{"formula": "PtTeSe", "case": "sheet", "xc": "PBE", "remark": "doubtful", "electron affinity (EA) [eV]": 3.8}
{"formula": "Mn2P2As3Cl3", "sg": "P31m", "case": "sheet, 1 layer", "xc": "PBE", "remark": "doubtful", "work function φ [eV]": 5.8}
{"formula": "ZnSnSb2", "sg": "I-42d", "case": "(110) surface, 8.9 Å film", "observed": "bulk ZnSnSb2 (chalcopyrite, I-42d): band gap 0.4 eV (298 K)", "xc": "r2SCAN+rVV10", "theoretical min. direct gap [eV]": 0.747}
{"formula": "Al1 Ga2 Sb3", "sg": "#44", "case": "(010) facet, thickness t = 19.5 Å", "xc": "r2SCAN", "remark": "doubtful: it includes the strain energy of another functional's geometry", "γ_surf [J m⁻²]": 0.5}
{"formula": "SrTiO3 (strontium titanium oxide)", "sg": "#99", "observed": "SrTiO3 (Pm-3m): band gap 3.2 eV (bulk)", "xc": "PBE0", "theoretical largest spacing between adjacent energy levels near the Fermi level [eV]": 4.154, "theoretical energy separation between the highest filled and lowest empty states [eV]": 4.154}
{"formula": "Mg1 Mn1 Se1 Te1", "sg": "#6", "xc": "RPBE", "largest local magnetic moment (spin contribution) [Bohr magnetons]": 4.479}
{"formula": "α-quartz silicon dioxide", "sg": "#154", "observed": "density 2.65 g/cm³ (α-quartz (low quartz)), a = 4.91, c = 5.4 Å (α-quartz)", "xc": "PBE", "mass density [g cm⁻³]": 2.476, "average nearest-neighbor distance ⟨dNN⟩ [Å]": 1.625, "lattice parameter a [Å]": 5.029, "c [Å]": 5.518, "avg. distance from Si to its 4 NNs [Å]": 1.627}
{"formula": "Pd2As", "sg": "P31m", "case": "neutral Pd vacancy (11-fold site), 27-atom cell, As-rich", "xc": "PBEsol", "E_f [eV]": 0.1}
{"formula": "ilmenite-type MnSnO3", "sg": "R-3", "case": "neutral Sn-on-Mn antisite, 40-atom cell", "xc": "PBE", "cell spin magnetic moment [Bohr magnetons]": 5.001, "largest local magnetic moment (spin contribution) [Bohr magnetons]": 4.435}
{"formula": "Li2Mn3NbO8", "sg": "C2/m", "case": "Mg substituting for Mn (site 2 of 2), 1 in 6", "xc": "HSE06", "theoretical largest spacing between adjacent energy levels near the Fermi level [eV]": 0.846, "theoretical energy separation between the highest filled and lowest empty states [eV]": 0.199, "cell spin magnetic moment [Bohr magnetons]": 13, "largest local magnetic moment (spin contribution) [Bohr magnetons]": 3.743}
{"formula": "orthorhombic cesium lead tribromide", "case": "(010) facet, thickness t = 4.5 Å", "xc": "PBEsol", "electron affinity (EA) [eV]": 2.5}
{"formula": "As1 Ga7 Sb6", "sg": "#160", "xc": "r2SCAN", "density of states N(E) averaged over approximately EF ± 0.4 eV [states/eV per atom]": 0.024}
{"formula": "TiH2 (titanium dihydride)", "case": "(101) thin film, ca. 8 Å thick", "xc": "PBE", "density of states N(E) averaged over approximately EF ± 0.2 eV [states/eV per atom]": 0.564}
{"formula": "Co1 Cu1", "sg": "#187", "case": "(11-20) facet, thickness t = 5.0 Å", "xc": "optB86b-vdW", "remark": "doubtful: it includes the strain energy of another functional's geometry", "γ_surf [J m⁻²]": 2.3}
{"formula": "TiSi (titanium monosilicide)", "sg": "#65", "case": "(100) facet, thickness t = 9.1 Å", "xc": "PBEsol", "average nearest-neighbor distance ⟨dNN⟩ [Å]": 2.620, "distance between the top and bottom atomic planes of the slab [Å]": 7.324, "minimum distance between any two atoms [Å]": 2.589}
{"formula": "In4 P3 Sb1", "sg": "#215", "case": "Si(Sb), substitution level 1/4", "xc": "r2SCAN", "remark": "doubtful", "substitutional energy [eV]": 1.2}
{"formula": "C15 HfFe2", "sg": "Fd-3m", "case": "Pt substituting for Fe, 1 in 16", "xc": "r2SCAN", "density of states N(E) averaged over approximately EF ± 0.4 eV [states/eV per atom]": 0.535, "spin polarization around the Fermi energy [%]": -14.18, "cell spin magnetic moment [Bohr magnetons]": 28.09, "largest local magnetic moment (spin contribution) [Bohr magnetons]": 2.470}
{"formula": "As1 Ga3 P2", "sg": "#156", "case": "(11-20) facet, thickness t = 5.8 Å", "xc": "PBEsol", "ionization energy [eV]": 5.3}
{"formula": "Cu3In2AlO6", "sg": "C2/m", "case": "(010) surface, 9.6 Å film", "xc": "PBE", "average nearest-neighbor distance ⟨dNN⟩ [Å]": 1.909, "distance between the top and bottom atomic planes of the slab [Å]": 7.793, "minimum distance between any two atoms [Å]": 1.842}
{"formula": "Ge1 Rh2 Si1", "sg": "#31", "case": "(100) facet, thickness t = 6.4 Å", "xc": "PBE", "average nearest-neighbor distance ⟨dNN⟩ [Å]": 2.379, "distance between the top and bottom atomic planes of the slab [Å]": 4.793, "minimum distance between any two atoms [Å]": 2.342}
{"formula": "InGaSeTe", "sg": "P3m1", "xc": "SevenNet-0+D3(BJ) (machine-learned potential)", "E_form [eV atom⁻¹]": -0.4}
{"formula": "Se3 Te1 W2", "sg": "#11", "xc": "PET-MAD-S 1.6+D3(BJ) (machine-learned potential)", "lowest Γ-point phonon frequency excluding acoustic modes (imaginary reported as negative) [cm^-1]": 18.80}
{"formula": "C4 Ge3 Sn1", "case": "isolated sheet", "xc": "PBEsol", "remark": "doubtful: the cell and its end members may not have kept one structure", "ΔE_mix vs. isostructural 2D GeC and 2D SnC [meV atom⁻¹]": 35.60}
{"formula": "C4 Nb1 Ta2 W1", "sg": "#156", "xc": "PBEsol", "lattice parameter a [Å]": 3.110, "c [Å]": 10.53}
{"formula": "Mo1 Se4 W1", "sg": "#187", "case": "neutral v(Se) (next to 3 Mo), in-plane strain: -1.2% biaxial, plane: (0001), cell size: 24 atoms, μi = μi(pure element)", "xc": "PBE", "remark": "doubtful: it includes the strain energy of another functional's geometry", "E_f [eV]": 2.4}
{"formula": "MgO (magnesia)", "sg": "#225", "case": "(001) facet, thickness t = 4.3 Å", "observed": "MgO (Fm-3m): ionisation energy 6.7 eV (MIES)", "xc": "SCAN", "ionization energy [eV]": 5.5}
{"formula": "Cs2Rb", "sg": "Fmmm", "xc": "revPBE+D3(BJ)", "density of states N(E) averaged over approximately EF ± 0.4 eV [states/eV per atom]": 1.069}
{"formula": "N2 Nb1 Ti1", "sg": "#141", "xc": "PBEsol", "density of states N(E) averaged over approximately EF ± 0.2 eV [states/eV per atom]": 0.437}
{"formula": "Ge1 Pb2 Si1 Sn2", "sg": "#156", "xc": "PET-OMat-S (machine-learned potential)", "elastic constant C44 [GPa]": 16.87, "highest zone-center phonon frequency of the computed cell [cm^-1]": 281.7, "enthalpy of mixing ΔH_mix from the P3m1 end members Si3GeSn2 and Pb3GeSn2 [meV atom⁻¹]": 66.27}
{"formula": "Al1 In1 P1 Sb1", "sg": "#1", "case": "Fe(Al) (site 3 of 3), substitution level 1/6", "xc": "SevenNet-l3i5 (machine-learned potential)", "substitutional energy [eV]": 1.6}
{"formula": "Al2 In2 N1 Sb3", "sg": "#35", "xc": "MACE-MPA-0 (machine-learned potential)", "incompressibility [GPa]": 54}
{"formula": "As1 Ga5 P4", "sg": "#160", "xc": "PBE", "CBM effective mass [m0]": 0.08}